Simulation summary

## VMoSe4 (P-6m2), same cell size and shape as TaMoSe4
rev-vdW-DF2 results
net spin moment: 0.1 μ_B/atom